## ordered Mg0.125Zn0.875Se0.125Te0.875 in No. 25
HSE results
bulk elastic modulus: 48 GPa

## CdSbO2Cl in P21/m, (010) surface, 6.0 Å film
r²SCAN results
ionization energy: 6.07 eV

## Fe8Zn in I4/mmm, (110) surface, 11.9 Å film
GGA-PBEsol results
surface energy γ: 2.96 J m-2

## RuIrO4 in I41md
GGA-PBEsol results
cell volume per atom: 10.4 Å^3/atom

## Ba1 Ge1 Pt4 Sb3 Sr1 in No. 24
GGA-PBEsol results
cell volume per atom: 22.4 Å^3/atom

## Ag1 As4 Cu3 Sr2 in No. 21, Au atom occupying a Cu lattice site (4-fold site), 1 of 9 replaced
r²SCAN results
electronic DOS in a window of about ±0.4 eV centered on the Fermi energy: 0.335 states/eV per atom

## Ca1 Cu6 Pd6 in No. 12, neutral vacancy on the Pd sublattice (site 2 of 3), 26-atom host supercell, chemical potentials taken from the elemental phases
MACE-MPA-0 (machine-learned potential) results
defect formation energy: 1.36 eV

## Ba1 Cu1 S3 Sc1 in No. 63, P atom occupying a S lattice site (6-fold site), 1 of 18 replaced
PET-OMAD-S+D3(BJ) (machine-learned potential) results
substitutional energy: 2.42 eV

## Mg2Ga9Al in P4/mmm, Zn substituting for Ga (site 1 of 4), 1 in 18
optB86b-vdW results
remark: doubtful: it includes the strain energy of another functional's geometry
substitutional energy: 0.03 eV

## MgY2HfO6 in P21/c
HSE results
calculated widest gap in the density of states around EF: 6.503 eV
calculated energy of the lowest unoccupied state relative to the highest occupied state: 6.503 eV

## Mo1 Nb2 Ni1 in No. 123, (110) facet, 9.1 Å thick film
MS-PBEl results
remark: doubtful
electronic DOS in a window of about ±0.2 eV centered on the Fermi energy: 0.864 states/eV per atom

## Ga2SeS in Cm, sheet, 2 layers
PBEsol+D3(BJ) results
remark: doubtful
CBM depth below vacuum: 3.81 eV

## Ir3 Ni1 in No. 187, (11-20) facet, 8.1 Å thick film
BLYP results
remark: doubtful: it includes the strain energy of another functional's geometry
surface energy γ: 2.41 J m-2

## Sr2CaIr in Pnma, Fe substituting for Ir, 1 in 8
r²SCAN+rVV10 results
substitutional energy: 2.35 eV

## tetragonal cesium superoxide, neutral vacancy on the O sublattice, supercell size: 24 atoms
GGA-PBEsol results
electronic DOS in a window of about ±0.4 eV centered on the Fermi energy: 1.708 states/eV per atom

## Mo1 Nb1 Se6 W1 in No. 8, isolated sheet, 2L
r²SCAN+D3(BJ) results
remark: doubtful: the average over energy may be far from the value at the Fermi level itself, and can even change the other way
electronic DOS in a window of about ±0.2 eV centered on the Fermi energy: 0.444 states/eV per atom

## Ge2 Pt1 Zr2 in No. 127, (100) facet, 6.5 Å thick film
GGA-PBEsol results
CBM depth below vacuum: 3.61 eV

## Eu1 Ir2 in No. 227
MACE-MPA-0 (machine-learned potential) results
formation energy from the elements: -0.50 eV/atom

## ordered Hg0.4Zn0.6S0.8Te0.2 in No. 8
PET-OMAD-S (machine-learned potential) results
cell volume per atom: 23.3 Å^3/atom

## Ga2PSb in Cm, (010) surface, 4.1 Å film
r²SCAN results
calculated minimum direct energy gap: 1.908 eV

## Hf1 N1 Zr2 in No. 71, (010) facet, 8.8 Å thick film
GGA-PBEsol results
electronic DOS in a window of about ±0.2 eV centered on the Fermi energy: 0.823 states/eV per atom

## V5RhPt4 in P4/mmm
GGA-PBEsol results
remark: without LO-TO splitting
highest Γ-point phonon frequency: 312 1/cm

## Au1 Ba6 Ni1 in No. 163, (10-10) facet, 13.3 Å thick film
MACE-MPA-0 (machine-learned potential) results
surface energy γ: 0.25 J m-2

## Ag1 C1 N1 O1 in No. 148
GGA-PBEsol results
formation energy from the elements: 0.33 eV/atom